At the r2SCAN with HSE06 band edges level, a substitutional Mg impurity at the Cu site in La$_2$Cu$_2$O$_2$TeS in P4mm (in the growth that favours it most) (remark: further charges may be stable) shows a formation energy with Fermi level at valence band top (charge +1) of 0.84 eV, a formation energy with Fermi level at valence band top (charge 0) of 2.81 eV and a formation energy with Fermi level at valence band top (charge -1) of 4.67 eV.

According to hybrid DFT (HSE06), Al on Ge's site in BaAl2Ge2O8 in C2/c (site 8f at 0.14 0.07 0.89) has a transition level above valence band (0/-1) of 1.55 eV and a transition level below conduction band (0/-1) of 4.38 eV.